First-principles data

With HSE03+SOC, we obtain for NbRuIrCo [Pmmm] (+1.6% biaxial strain in the (001) plane, other dimensions held) a theoretical band gap of 0.00 eV.

Calculations on LaRu2RhB2 [Cmmm, no. 65] with r2SCAN meta-GGA yield a volume of 13.6 Å³ per atom.

Calculations on Mg3Ir2RuIn3 [P-62m, no. 189] with r2SCAN+SOC yield an energy of formation of -0.13 eV per atom.

With DFT (PBEsol), we obtain for In3Al2SbAs4 [R3m, no. 160] a volume of 27.2 Å³ per atom.

Calculations on Cs2CaI2Cl2 [I4/mmm, no. 139] with vdW-DF3-opt2 yield an elastic constant C33 of 36.01 GPa, an elastic constant C44 of 2.91 GPa, a highest zone-centre vibration of the computed cell of 248.9 cm⁻¹, a Poisson's ratio (Hill average) of 0.335, a longitudinal speed of sound in a polycrystal of 2.597 km/s and a transverse speed of sound in a polycrystal of 1.293 km/s.

With r2SCAN meta-GGA, we obtain for Pb3HgSe2Te2 [R3m] a mean electron mass of 0.21 electron masses.

Calculations on Cs2AcLaSeS3 [Pm, no. 6] with DFT (PBEsol) (remark: doubtful) yield a hole mass (harmonic mean over directions) of 0.779 m_e.

With PBEsol+U, we obtain for GdGa3O6 [R3, no. 146] (remark: doubtful: it includes the strain energy of another functional's geometry) an energy of mixing from Ga2O3 and Gd2O3 in the R-3c structure of 46.98 meV/atom.

Calculations on ZrIr2Zn [P4/mmm, no. 123] with HSE06 hybrid DFT yield an energy of formation of -0.81 eV per atom.

Calculations on zinc-blende AlAs [F-43m, no. 216] with PBEsol+D3(BJ) (remark: doubtful: it includes the strain energy of another functional's geometry) yield an energy of formation of -0.36 eV per atom. When it is measured, the formation enthalpy is -27.8 kcal/mol (298 K).

With HSE06 hybrid DFT, we obtain for InAl3PSb3 [R3m] (-2% uniaxial strain along [11-20]) a lowest optical phonon at the zone centre (negative if imaginary) of 42.39 cm⁻¹.

Calculations on YNiB2 [Amm2] (at 2 GPa) with HSE06 hybrid DFT (remark: without LO-TO splitting) yield a top optical phonon of 1050 cm⁻¹.

With r2SCAN meta-GGA, we obtain for Ba2Ga2O5 [C2/m, no. 12] a lowest optical phonon at the zone centre (negative if imaginary) of 72.08 cm⁻¹, a mean lattice thermal conductivity at 300 K of 2.915 W/(m K) and a mean lattice thermal conductivity at 300 K with a single isotope of each element of 2.919 W/(m K).

With r2SCAN+D3(BJ), we obtain for MoW2N6 [C222] (at 0.5 GPa) a volume of 20.4 Å³ per atom.

Calculations on GaAl2As3 [C222, no. 21] with r2SCAN meta-GGA yield a bulk modulus of 75 GPa.

Calculations on MgAlGaSnAs4 [I-4] (at 3 GPa) with HSE06 hybrid DFT yield a lattice constant a of 5.769 Å, a lattice constant c of 11.59 Å, a density of 4.646 g/cm³, a mean distance to the nearest neighbour of 2.474 Å, a shortest distance from Sn to its first shell of neighbours of 2.575 Å and a longest distance from Sn to its first shell of neighbours of 2.575 Å.